When Sn-site Bi in NbS6SnTi (Cm) (16.7% Bi substitution) is calculated with vdW-DF-cx, the density of states within about 0.4 eV of the Fermi level is 0.326 states/eV per atom. When a two-dimensional (2D) nanosheet of Ga2Te5 (C2/m) (layer count 2) is calculated with r²SCAN+D4, the electron affinity is 4.15 eV. When FeGa3Mg2 (10-10) (P6_3/mmc) (4.5 Å thick) is calculated with HSE03 (remark: doubtful: it includes the strain energy of another functional's geometry), the surface energy is 0.66 J/m². When the (10-10) surface of Zr2Si (P-62m) (6.3 Å film) is calculated with r²SCAN+SOC, the density of states within about 0.2 eV of the Fermi level is 1.427 states/eV per atom. We ran HSE06 on Pt2Sn (100) (I4/mmm) (7.8 Å thick) and found that its density of states within about 0.2 eV of the Fermi level is 0.465 states/eV per atom. We ran HSE06 on the (10-10) surface of GdCuCd (P-62m) (12.8 Å film) (remark: doubtful: it includes the strain energy of another functional's geometry) and found that its surface energy is 1.29 J/m². When Hf-site Zr (site 2 of 2) in C7Hf3Ta4 (P-1) (1 of 6 replaced) is calculated with PBEsol, the density of states within about 0.4 eV of the Fermi level is 0.271 states/eV per atom. We ran HSE06 on AgNiSc2 (P4/mmm) and found that its theoretical band gap is 0.00 eV.